formula; case; method; remark; calculated bandgap shift upon doping, measured between the host-like band edges [eV]
SiGe (F-43m) with C on 3.12% of the Ge sites (7.3×10²⁰ cm⁻³); ordered alloy, periodic array of neutral dopants, at the undoped r2SCAN lattice, no spin-orbit coupling; HSE06 on r2SCAN geometries; "this method missed its lab check; other states lie between the host-like edges"; -0.024
In-doped SiGe (F-43m, 2.2×10²⁰ cm⁻³, 0.926% of Si sites substituted); ordered alloy, periodic array of neutral dopants, at the undoped r2SCAN lattice, no spin-orbit coupling; LAK on r2SCAN geometries; the same calculation in HSE06 missed its lab check; -0.061
2H-WS2 (space group P63/mmc) with Ta replacing 2% of the W atoms (3.7×10²⁰ cm⁻³); bulk layered crystal, periodic array of neutral dopants, at the undoped r2SCAN+rVV10 lattice, no spin-orbit coupling; LAK on r2SCAN+rVV10 geometries; the same calculation in HSE06 missed its lab check; -0.030
InGaZnO4:Zr (R3m, 25% substitution on the In site, [Zr] = 3.1×10²¹ cm⁻³); crystal with Ga and Zn in separate layers, periodic array of neutral dopants, at the undoped r2SCAN lattice, no spin-orbit coupling; LAK on r2SCAN geometries; the same calculation in HSE06 missed its lab check; 0.197
P42/mnm SnO2 containing 8.6×10²⁰ Mo atoms/cm³ in place of 3.12% of the Sn atoms; periodic array of neutral dopants, at the undoped r2SCAN lattice, no spin-orbit coupling; LAK on r2SCAN geometries; "the same calculation in HSE06 missed its lab check; other states lie between the host-like edges"; 0.103
GaN (P63mc) with Si on 2.08% of the Ga sites (9.2×10²⁰ cm⁻³); periodic array of neutral dopants, at the undoped r2SCAN lattice, no spin-orbit coupling; TASK on r2SCAN geometries; the same calculation in HSE06 missed its lab check; -0.014
2H-MoSe2 (space group P63/mmc) with As replacing 2.08% of the Se atoms (6.7×10²⁰ cm⁻³); bulk layered crystal, periodic array of neutral dopants, at the undoped r2SCAN+rVV10 lattice, no spin-orbit coupling; LAK on r2SCAN+rVV10 geometries; the same calculation in HSE06 missed its lab check; -0.058
ZnO (P63mc) at a doping level of 1.2×10²¹ cm⁻³ (2.78% substitution of Zn by Lu); periodic array of neutral dopants, at the undoped r2SCAN lattice, no spin-orbit coupling; HSE06 on r2SCAN geometries; this method missed its lab check; -0.092
2H-MoS2 (space group P63/mmc) with As replacing 2.08% of the S atoms (7.7×10²⁰ cm⁻³); bulk layered crystal, periodic array of neutral dopants, at the undoped r2SCAN+rVV10 lattice, no spin-orbit coupling; r2SCAN on r2SCAN+rVV10 geometries; the same calculation in HSE06 missed its lab check; -0.059
cubic SiC (3C, F-43m) with 3.7% of the silicon atoms replaced by germanium (1.8×10²¹ cm⁻³); periodic array of neutral dopants, at the undoped r2SCAN lattice, no spin-orbit coupling; TASK on r2SCAN geometries; the same calculation in HSE06 missed its lab check; 0.008
crystalline germanium (Fd-3m) doped to 1.4×10²¹ cm⁻³ with substitutional indium (3.12 atomic percent); periodic array of neutral dopants, at the undoped r2SCAN lattice, no spin-orbit coupling, conduction band edge taken at L; r2SCAN; "the same calculation in HSE06 missed its lab check; the band edge that is followed isn't the host's outermost in this method"; -0.098
SiGe (F-43m) at 6.25% Bi occupancy of the Ge site (1.5×10²¹ Bi atoms per cm³); ordered alloy, periodic array of neutral dopants, at the undoped r2SCAN lattice, no spin-orbit coupling; LAK on r2SCAN geometries; the same calculation in HSE06 missed its lab check; -0.120
InGaZnO4 (space group R3m) with 6.25% Al substitution on the Zn sublattice (7.7×10²⁰ cm⁻³); crystal with Ga and Zn in separate layers, periodic array of neutral dopants, at the undoped r2SCAN lattice, no spin-orbit coupling; r2SCAN; the same calculation in HSE06 missed its lab check; 0.031
Ta-doped In2O3 (Ia-3, 9.5×10²⁰ cm⁻³, 3.12% of In sites substituted); periodic array of neutral dopants, site beside 6 O, at the undoped r2SCAN lattice, site symmetry 2, no spin-orbit coupling; r2SCAN; "the same calculation in HSE06 missed its lab check; another form is close in energy, and other methods may prefer it"; 0.057
InGaZnO4 (space group R3m) with 6.25% Ti substitution on the Ga sublattice (7.7×10²⁰ cm⁻³); crystal with Ga and Zn in separate layers, periodic array of neutral dopants, at the undoped r2SCAN lattice, no spin-orbit coupling; r2SCAN; the same calculation in HSE06 missed its lab check; 0.073
Si3Ge (P-4m2) with C on 0.694% of the Si sites (2.5×10²⁰ cm⁻³); ordered alloy, periodic array of neutral dopants, site beside 4 Si, at the undoped r2SCAN lattice, site symmetry -42m, no spin-orbit coupling; r2SCAN; "the same calculation in HSE06 missed its lab check; another form is close in energy, and other methods may prefer it"; -0.009
Al-doped Si3Ge (P-4m2, 2.08% of Si sites substituted, 7.5×10²⁰ cm⁻³); ordered alloy, periodic array of neutral dopants, site beside 2 Si and 2 Ge, at the undoped r2SCAN lattice, site symmetry mm2, no spin-orbit coupling; HSE06 on r2SCAN geometries; "this method missed its lab check; another form is close in energy, and other methods may prefer it"; -0.091
β-Ga2O3 (C2/m) with Ta on 8.33% of the Ga sites (3.2×10²¹ cm⁻³); periodic array of neutral dopants, site beside 6 O, at the undoped r2SCAN lattice, no spin-orbit coupling; r2SCAN; "the same calculation in HSE06 missed its lab check; dopant states pin the Fermi level, so the carrier count is an estimate"; 0.204
bismuth-doped silicon (Fd-3m) with a substitutional dopant concentration of 3.9×10²⁰ cm⁻³ (0.781 at.%); periodic array of neutral dopants, at the undoped r2SCAN lattice, no spin-orbit coupling; r2SCAN; the same calculation in HSE06 missed its lab check; -0.031
InGaZnO4:Ce (R3m, 25% substitution on the Ga site, [Ce] = 3.1×10²¹ cm⁻³); crystal with Ga and Zn in separate layers, periodic array of neutral dopants, at the undoped r2SCAN lattice, no spin-orbit coupling; TASK on r2SCAN geometries; "the same calculation in HSE06 missed its lab check; dopant states pin the Fermi level, so the carrier count is an estimate"; 0.029
Be-doped InAs (F-43m, 5.6×10²⁰ cm⁻³, 3.12% of In sites substituted); periodic array of neutral dopants, at the undoped r2SCAN+rVV10 lattice, no spin-orbit coupling; LAK on r2SCAN geometries; the same calculation in HSE06 missed its lab check; 0.016
Si3Ge (P-4m2) with Sn on 3.12% of the Ge sites (3.8×10²⁰ cm⁻³); ordered alloy, periodic array of neutral dopants, at the undoped r2SCAN lattice, no spin-orbit coupling; LAK on r2SCAN geometries; the same calculation in HSE06 missed its lab check; -0.022
Si3Ge (space group P-4m2) with 4.17% of the Si atoms replaced by Sb (1.5×10²¹ cm⁻³); ordered alloy, periodic array of neutral dopants, site beside 2 Si and 2 Ge, at the undoped r2SCAN lattice, site symmetry mm2, no spin-orbit coupling; HSE06 on r2SCAN geometries; "this method missed its lab check; another form is close in energy, and other methods may prefer it"; -0.069
ZnO (P63mc) with Y on 6.25% of the Zn sites (2.6×10²¹ cm⁻³); periodic array of neutral dopants, at the undoped r2SCAN lattice, no spin-orbit coupling; LAK on r2SCAN geometries; the same calculation in HSE06 missed its lab check; 0.027
Nb-doped SnO2 (P42/mnm, 4.17% of Sn sites substituted, 1.1×10²¹ cm⁻³); periodic array of neutral dopants, at the undoped r2SCAN lattice, no spin-orbit coupling; LAK on r2SCAN geometries; "the same calculation in HSE06 missed its lab check; dopant states pin the Fermi level, so the carrier count is an estimate"; 0.150
SiGe (F-43m) with Sb on 3.7% of the Ge sites (8.7×10²⁰ cm⁻³); ordered alloy, periodic array of neutral dopants, at the undoped r2SCAN lattice, no spin-orbit coupling; HSE06 on r2SCAN geometries; this method missed its lab check; -0.039
Ga-doped Si3Ge (P-4m2, 3.12% of Ge sites substituted, 3.8×10²⁰ cm⁻³); ordered alloy, periodic array of neutral dopants, at the undoped r2SCAN lattice, no spin-orbit coupling; LAK on r2SCAN geometries; the same calculation in HSE06 missed its lab check; -0.041
In-doped 3C-SiC (F-43m, 7.6×10²⁰ cm⁻³, 1.56% of C sites substituted); periodic array of neutral dopants, at the undoped r2SCAN lattice, no spin-orbit coupling; TASK on r2SCAN geometries; not checked against measurements; 0.115
InAs (F-43m) at 6.25% C occupancy of the As site (1.1×10²¹ C atoms per cm³); periodic array of neutral dopants, at the undoped r2SCAN+rVV10 lattice, no spin-orbit coupling; HSE06 on r2SCAN geometries; this method missed its lab check; -0.182
Ge-doped InAs (F-43m, 6.6×10²⁰ cm⁻³, 3.7% of As sites substituted); periodic array of neutral dopants, at the undoped r2SCAN+rVV10 lattice, no spin-orbit coupling; TASK on r2SCAN geometries; the same calculation in HSE06 missed its lab check; -0.074
β-phase Ga2O3 (C2/m) doped on Ga sites to Sn/(Sn + Ga) = 2.5 at.% (9.5×10²⁰ Sn atoms/cm³); periodic array of neutral dopants, site beside 6 O, at the undoped r2SCAN lattice, no spin-orbit coupling; HSE06 on r2SCAN geometries; this method missed its lab check; -0.163
ZnO (P63mc) at a doping level of 2.6×10²¹ cm⁻³ (6.25% substitution of O by F); periodic array of neutral dopants, at the undoped r2SCAN lattice, no spin-orbit coupling; r2SCAN; the same calculation in HSE06 missed its lab check; -0.181